Calculated properties

tetragonal Zr2Ni2InSb in I-42d, tetragonal
functional: DFT (PBEsol)
energy of formation: -0.68 eV per atom

hexagonal MgCdZnO3 in P63mc, hexagonal, neutral zinc-on-magnesium antisite defect (Zn_Mg), 48-atom supercell, referenced to the pure elements
functional: hybrid DFT (HSE06)
remark: doubtful: it includes the strain energy of another functional's geometry
defect formation energy: 2.36 eV

monoclinic Li2CaBr4 in C2/m, monoclinic
functional: DFT (r2SCAN)
volume: 28.7 Å³ per atom

In7GaP8 in Cm, S substituting for P (site 5 of 8), 1 in 16
functional: r2SCAN+D3(BJ)-ATM
remark: doubtful: it includes the strain energy of another functional's geometry
substitution energy: 0.17 eV

monoclinic Mg5P8 in C2/m, monoclinic, calcium on the magnesium site (Ca_Mg) (site 3 of 3), 1 out of 10
functional: LAK
remark: doubtful: it includes the strain energy of another functional's geometry
substitution energy: -1.31 eV

orthorhombic Ga2AlN2P in Imm2, orthorhombic
functional: r2SCAN+SOC
theoretical smallest direct gap: 0.636 eV

CdHgZn2Se4 in Pm
functional: hybrid DFT (HSE06)
remark: doubtful
hole mass (harmonic mean over directions): 0.265 m_e

Nb5CoRu5Pt in Imm2
functional: SevenNet-0 (machine-learned potential)
remark: doubtful: it relaxed to a cell whose proportions differ from the given one's by over 8%
transverse speed of sound in a polycrystal: 1.456 km/s
elastic Debye temperature: 197.3 K